Simulation summary

Calculations on Zr in siliceous ferrierite with 0 Ge atoms with PBE-D3 yield a CH3CN binding energy (BE) of 111 kJ/mol, a ρ_calc of 1.84 g/cc and a pore-limiting diameter (PLD) of 4.1 angstrom.